First-principles data

Si12O23 (P21) by r²SCAN → total magnetic moment per atom 0.0 Bohr magnetons per atom
TlCuThTeSe2 (Cmcm) by r²SCAN+rVV10 → total magnetic moment per atom 0.0 Bohr magnetons per atom
TlB2N2 (Pmc21) by r²SCAN+rVV10 → total magnetic moment per atom 0.0 Bohr magnetons per atom
Ca4In2N (Cmmm) by r²SCAN+rVV10 → total magnetic moment per atom 0.0 Bohr magnetons per atom